{"formula": "tetragonal Tb2Au2In", "sg": "P4/mbm", "case": "neutral Au-site vacancy, Au-rich growth conditions", "xc": "r2SCAN meta-GGA", "E_form [eV]": 1.9}
{"formula": "triclinic Ba5Ti2N6", "sg": "P-1", "case": "neutral Ba-site vacancy, 2i site at (0.04, 0.22, 0.05), Ba-rich conditions", "xc": "r2SCAN meta-GGA", "E_form [eV]": 4.0}
{"formula": "monoclinic Ge2TeSe", "sg": "Pm", "case": "neutral Te-site vacancy, Te-rich growth conditions", "xc": "r2SCAN+rVV10", "E_form [eV]": 2.1}
{"formula": "tetragonal Ba2Ag2NiO2Se2", "sg": "I4/mmm", "case": "neutral O-site vacancy, O-rich growth conditions", "xc": "r2SCAN meta-GGA", "E_form [eV]": 3.1}
{"formula": "L21 Co2VAl", "case": "neutral Al-site vacancy, Al-rich growth conditions", "xc": "r2SCAN meta-GGA", "E_form [eV]": 4.2}
{"formula": "Ba3ZnNb2O9", "sg": "P-3m1", "case": "neutral Zn vacancy, Zn-rich", "xc": "r2SCAN meta-GGA", "E_form [eV]": 6.5}
{"formula": "tetragonal HfTiN2", "sg": "P4/mmm", "case": "neutral Hf-site vacancy, Hf-rich growth conditions", "xc": "r2SCAN meta-GGA", "E_form [eV]": 2.6}
{"formula": "hexagonal ScMn6Ge6", "sg": "P6/mmm", "case": "neutral Ge-site vacancy, Wyckoff position 2d (1/3, 2/3, 0.5), Ge-rich conditions", "xc": "r2SCAN meta-GGA", "E_form [eV]": 2.4}